crystal  space group  system  measured  functional  remark  result
CdZn2O3  Cc  -  -  r2SCAN  -  shear modulus G 30 GPa; modulus of elasticity 84 GPa
ZnSe  P63mc  -  ZnSe (F-43m): thermal conductivity = 18 W/(m K) (polycrystal, CVD)  Boltzmann equation in the hybrid HSE06  -  κ_ph anisotropy ratio (max/min, 300 K, HSE06-BTE) 1.27; lowest directional lattice thermal conductivity at room temperature from the Boltzmann transport equation with HSE06 12.21 W m-1 K-1; HSE06 average phonon linewidth-to-frequency ratio at room temperature 0.9 %; average lattice thermal conductivity at room temperature from the Boltzmann transport equation (HSE06) 14.43 W m-1 K-1
LaSc3Te6(20-1) surface  P21/m, #11  -  -  r2SCAN  -  surface energy σ 0.47 J/m^2
ZnAl2GeN4  I-42m, #121  -  -  HSEsol  without LO-TO splitting  highest phonon wavenumber at q = 0 (without LO–TO splitting) 773 cm-1
Na2GeS3  P21/c, #14  -  -  AMSET without the carriers' screening of phonons (r2SCAN's bands fitted to HSE06's, with spin-orbit coupling)  -  AMSET-calculated electron mobility μ_e at 600 K 4 cm²/(V s); maximum n-type power factor at 600 K (AMSET) 1.5 μW/(cm K²); AMSET-predicted Seebeck coefficient α at 600 K for 10¹⁹ cm⁻³ electron doping -351 uV/K; peak n-type ZT at 600 K with an assumed lattice thermal conductivity 0.09; electron drift mobility along the second-best axis at T = 600 K from AMSET 5 cm²/(V s); inverse electron lifetime due to polar phonons in the impurity-free crystal at 600 K 442.0 per ps
MgOsO4  Cmmm, #65  -  -  r2SCAN  -  V/N 10.8 A^3/atom
Na2Pd6P  Fm-3m, #225  -  -  anisotropic Eliashberg theory in r2SCAN  -  superconducting transition temperature from anisotropic Eliashberg theory in r2SCAN, including any correction for spin-orbit coupling 0.0 K
BaAu2O4  I41/a, #88  gap: HSE06, wavelength: 2000, pitch: 900, height: 1000  -  r2SCAN with the gap of HSE06, with independent particles  -  index of refraction of the film at 2000 nm 2.31; extinction coefficient k of the film at 2000 nm 0.00
ScNi2In  Fm-3m, #225  -  -  r2SCAN  -  Drude plasma frequency calculated with r2SCAN 5.37 eV; electrical resistivity of a square nanowire 8 nm wide at room temperature (r2SCAN) 21.7 uOhm cm; Ziman resistivity ρ_e-ph at T = 77 K (r²SCAN) 2.64 uOhm cm; τ_Drude (300 K, r2SCAN) 11.8 fs; phonon-limited (1/ρ)(dρ/dT) at room temperature from r2SCAN 0.352 % per K; resistivity ratio of the least conductive to the most conductive direction at the r2SCAN level 1.00
PbAu3O6  C2/m  -  -  r2SCAN  -  formation energy from the elements -0.40 eV atom⁻¹
CdBeSe2  I-42d, #122  temperature: 300  -  r2SCAN+rVV10  -  LTC in the direction of easiest heat flow at room temperature from the phonon Boltzmann equation at the r2SCAN level 7.90 W m-1 K-1; average lattice thermal conductivity κ_L at room temperature without isotope scattering (Boltzmann transport equation, r2SCAN) 7.61 W m-1 K-1; four-phonon contribution to the total scattering rate of heat-carrying phonons at room temperature (BTE, r2SCAN) 11.2 %; phonon mean free path at which the normalized cumulative κ_L reaches 0.5 (BTE with r2SCAN, T = 300 K) 163.5 nm; lattice thermal conductivity κ_a at room temperature from r2SCAN BTE calculations 7.90 W m-1 K-1; κ_lat,b (300 K, BTE, r2SCAN) 7.90 W m-1 K-1
AgTaWO6  R3, #146  -  -  BSE on r2SCAN  -  O K-edge linear dichroism 0.77 Mb; E_CBM − E_peak for the first O K-edge XANES peak (BSE) 1.0 eV